| compound | space group | case | functional | remark | result |
|---|---|---|---|---|---|
| monoclinic Ga₂O₃ | - | Ga vacancy, Ga site, CN = 4 (O), d_avg = 1.84 Å, M = 2 μB (q = -1), 1 μB (q = -2), metastable at q = -1 | DD-r²SCAN | one charge is never the lowest (negative U); such barriers missed their lab check, and real ones can be far lower | E_b (Marcus), electron capture, q = -1 0.59 eV |
| amorphous In-Ga oxide (In:Ga = 1:5) | - | O atom (bonded to 2 In and 2 Ga at 1.90 to 2.54 Å), defect-free, quenched sample 1 | HSE06 on r²SCAN geometries | such values missed their lab check; a learned potential made the glass | ¹⁷O quadrupole coupling constant (C_Q) 4.12 MHz |
| non-crystalline In–Ga–Zn oxide with [In]:[Ga]:[Zn] = 1:1:4 | - | O atom (bonded to 2 In and 1 Zn at 1.89 to 2.05 Å), defect-free quenched configuration #1 | r²SCAN with semicore states | such values missed their lab check; a learned potential made the glass | ¹⁷O quadrupole coupling constant (C_Q) 4.79 MHz |
| bare W(110) surface | - | surface W atom (bonded to 10 W, and to Si of the adsorbate; 0.1 Å above the adsorbate-free surface's top heavy atom) beside reacted SiH2Cl2 (split into SiH2 (on W) and 2 × Cl (on W)), adsorbed at a surface density of 0.88 × 10¹⁴ per cm² | r²SCAN on r²SCAN+rVV10 geometries | other products may be lower | atoms-in-molecules (AIM) charge on W in the ground state 0.09 e; final-state partial charge on W from Bader analysis, including the charge of the core hole -0.53 e |
| CuAl2 | I4/mcm | off-center F on Cu's site | r²SCAN | not checked against measurements | relative formation energy of F (most stable site = 0) under extreme Cu-rich conditions, at which a native defect forms at no energy cost 1.60 eV; relative formation energy of F (most stable site = 0) under extreme Al-rich conditions, at which a native defect forms at no energy cost 0.71 eV; relative formation energy of F (most stable site = 0) at chemical potentials midway between the two limits 1.15 eV |
| coincidence interface of Ir(111) with Si-terminated 3C-SiC(111) | - | 4:3 lattice match, 30° rotation, strains of 1.9% and 1.9% in SiC | GGA-PBEsol | the same calculation in r2SCAN missed its lab check; an idealized interface | W_ad 4.77 J/m² |
| COOH(ads) → CO₂(ads) + H(ads) on the Rh(211) surface | - | - | harmonic transition-state theory on rev-vdW-DF2 | this method missed its lab check on barriers | log10(k_f/s⁻¹) at 200 °C 6.2; log10(k_f/s⁻¹) at 300 °C 7.5; log10(k_f/s⁻¹) at 400 °C 8.3; log10(k_rev/s⁻¹) at 300 °C, per site at unit coverages 4.7 |
| perovskite-type CaTiO₃ | - | sp. gr. Pnma, zero external stress | HSE06 on r²SCAN+rVV10 geometries | not checked against measurements | computed band gap E_g 3.97 eV |
| GaAl7N8 | Cm | interstitial B, an ordered alloy | DD-RSH-CAM | a lower state may be missing; this method missed its lab check on levels | 0–0 transition energy for hole capture starting from charge state +2 3.03 eV; relaxation energy for hole capture in charge state +2 1.43 eV; average phonon energy for hole capture in charge state +2 88 meV; lower-bound estimate of the Huang–Rhys parameter S for hole trapping in charge state +2 16.3; classical barrier for nonradiative hole capture in charge state +2 0.44 eV; free-to-bound emission peak (radiative hole capture, initial q = +2) 1.60 eV |
| gas-phase reaction Hf(NMe2)3(OtBu) → Hf(NMe2)3(OH) + Me2C=CH2 | - | - | r²SCAN-D4//PBE0-D3(BJ) | not checked against measurements | single-step barrier height in enthalpy at 298 K 232.3 kJ mol⁻¹ |
| amorphous-phase InGaZnO₄ | - | O atom (neighbours Zn at 2.04 Å (which has 4 O), In at 2.08 Å (5 O), Zn at 2.09 Å (4 O), In at 2.11 Å (5 O); 2.75 Å from the defect) at an O vacancy (charge 0; the missing O was bonded to 2 In and 1 Zn; nearest metals Zn at 1.7 Å, In at 1.8 Å, In at 2.2 Å, Zn at 2.7 Å and Zn at 3.1 Å) | r²SCAN with half a core hole | such values missed their lab check; a learned potential made the glass | O K-edge absorption onset shift relative to the same atom without the defect -0.67 eV; shift in the center of gravity of the O K-edge absorption relative to the same atom without the defect -0.19 eV |
| pristine p(2×2)-reconstructed Si(100) with buckled dimers | - | N atom (bonded to 2 C and Sn, and to Si of the surface) of intact adsorbed Sn(NMe2)4, adsorbed at a surface density of 0.85 × 10¹⁴ per cm² | r²SCAN ΔSCF on r²SCAN+rVV10 geometries | not checked against measurements; at best metastable, as a reacted form is lower | N 1s core-level shift relative to N bonded to 2 C and Sn in gas-phase Sn(NMe2)4 1.29 eV; initial-state term of the nitrogen 1s core-level shift (CLS), taking nitrogen bonded to 2 C and Sn in an isolated Sn[N(CH₃)₂]₄ molecule as zero 3.30 eV; final-state (screening) part of the N 1s shift (relative to N bonded to 2 C and Sn in gaseous Sn(NMe2)4) -2.01 eV |
| a-SiO₂ with a surface OH coverage of 4.1 per nm² | - | reaction O-H* + Hf(NO3)4 → O-Hf(NO3)3* + HNO3 at a full inhibitor layer of bis(dimethylamino)dimethylsilane (bound by SiMe2(NMe2)2 + H* → SiC4H12N* + C2H7N; 2.1 per nm²), 1.45 nm² periodic slab model | rev-vdW-DF2//r²SCAN+rVV10 | not checked against measurements; one patch of a glass that a learned potential made; the slab has a lower form | reaction energy including product desorption, relative to the separated reactants 0.88 eV |
| HfN | #225 | Na diffusion via vacancies, substituting for Hf, as a complex with a vacant Hf site | PBEsol on r²SCAN geometries | not checked against measurements; activation energies built on it missed their lab check | migration energy for three-dimensional diffusion 4.28 eV; highest saddle-point energy for solute jumps, relative to the most stable solute–vacancy pair 2.55 eV |
| Ge–Ge scission by F⁻ in aqueous media (germanium modeled as the Ge(GeH₃)₃–GeH₃ cluster) | - | reactants plus 3 explicit H2O, etchant conc. 1 M, direct non-adduct route | LC-ωPBE-D3(BJ)/SMD//B3LYP-D4 | this method missed its lab check; in ωB97M-V/SMD it lies below a neighboring minimum, so is no barrier from that side | G(TS1) − G(separated reactants) for Ge-F formation and Ge-Ge cleavage at 25 °C 168.8 kJ mol⁻¹ |
| CH₃CH₂CH₂CH₂* → CH₃CH₂CH₂CH* + H* step on the Al-terminated γ-TiAl(110) slab | - | - | r²SCAN+rVV10//rev-vdW-DF2 | not checked against measurements; the slab's lower magnetic state isn't used | reaction energy at infinite separation of the adsorbed species -0.67 eV |